Calculated properties

| Compound | Space group | Case | Theory | Remark | Result |
|---|---|---|---|---|---|
| Hf substituting for Al near the a-HfO2/a-Al2O3 interface | - | 0.4 Å into the amorphous Al2O3 from interface 1, at a site bonded to 5 O, Fermi level at the VBM of amorphous HfO2, against hcp Hf and fcc Al | hybrid DFT (HSE06) | one site in one model; not converged with the cell's size; a hybrid's energy for a metal is a doubtful reference; not checked against measurements | formation energy (charge +1) -3.26 eV; formation energy (charge 0) 1.20 eV; formation energy (charge -1) 5.70 eV |
| Al,Gd-codoped m-HfO2 (P21/c), 6.25% Al and 6.25% Gd per cation site, compensating V_O on 3.12% of O sites | - | stress-free, one quasi-random Hf28Al2Gd2O62 cell | DFT (r2SCAN) | - | mean static permittivity (at fixed strain) 18.4; lowest principal static permittivity (at fixed strain) 16.1; middle principal static permittivity (at fixed strain) 18.7; highest principal static permittivity (at fixed strain) 20.2 |
| reaction Pt(CH3)2(cod)(g) + 6 H2(g) → Pt(s) + 5/2 C2H4(g) + 5 CH4(g) | - | cod: 1,5-cyclooctadiene | CCSD(T) with measured sublimation enthalpies | - | reaction enthalpy at 298 K -3.93 eV |
| (0001)-oriented wurtzite-type ZnO between Re(0001) electrodes at zero bias | - | 8 cation planes thick, hcp Re strained to fit the film, single domain | r2SCAN+rVV10 | not checked against measurements; an interface reacted; a band edge is near the Fermi level in r2SCAN+rVV10, so carriers may spill into the film | out-of-plane polarization in the film's middle as a share of the bulk's 103 % |
| Ni3Si | Pm-3m | Na migration by the vacancy mechanism, on Ni's site, paired with a vacancy of Ni | RPBE on r2SCAN geometries | not checked against measurements; an upper bound; activation energies built on it missed their lab check | migration barrier (in all three dimensions) 1.20 eV; top of the highest hop in which the guest moves (above the lowest guest-vacancy pair) 1.14 eV |
| a single Sb adatom at a B step (with a triangular microfacet) of Cu(111) | - | - | DFT (PBEsol) | the same calculation in r2SCAN+rVV10 missed its lab check on barriers | hopping barrier on the upper terrace 0.036 eV; hopping barrier along the step's foot 0.376 eV; barrier for descending the step by a hop, from its upper edge 0.706 eV; Ehrlich-Schwoebel barrier by a hop (descent saddle less terrace saddle) 0.613 eV; barrier for descending the step by exchange, from its upper edge 0.024 eV; Ehrlich-Schwoebel barrier by exchange (descent saddle less terrace saddle) -0.070 eV |
| a-In–Ga–Zn–O with cation ratio In:Ga:Zn = 4:1:1 | - | O atom (bonded to 2 In and 1 Ga; 1.83 Å from the defect) at interstitial H (charge +1; as a hydroxyl; nearest metals Ga at 2.6 Å, In at 2.6 Å, In at 2.8 Å, In at 3.0 Å and In at 3.3 Å) | HSE06 on r2SCAN geometries | such values missed their lab check; a learned potential made the glass; the structure isn't a minimum in HSE06; includes a lasting rearrangement of the glass; the sign means little, as η is near 1 | quadrupole coupling C_Q of ¹⁷O -3.86 MHz |
| InAs(110) surface without adsorbates | - | neutral Sb atom on As's site, 1.57 nm² cell | ωB97M-V//r2SCAN+rVV10 | r2SCAN+rVV10 missed its lab check | segregation energy from the sixth atomic layer to the top atomic layer (negative if favourable) -0.28 eV; segregation energy from the sixth atomic layer to the second atomic layer (negative if favourable) -0.03 eV; segregation energy from the sixth atomic layer to the third atomic layer (negative if favourable) -0.08 eV; segregation energy from the sixth atomic layer to the fourth atomic layer (negative if favourable) -0.01 eV |